DFT results

DFT (PBEsol) gives the band of the Mo-C stretch of C bonded to Mo and O (one mode per cell) at the reacting site after the step Mo(CO)6 → Mo(CO)5* + CO on alpha-cristobalite SiO2 (101) surface carrying 4.9 × 10¹⁴ single silanols/cm² (1.6 nm² cell) (remark: such values missed their lab check in r2SCAN+rVV10; the product may have lower forms) a harmonic frequency ω of 492 cm^-1.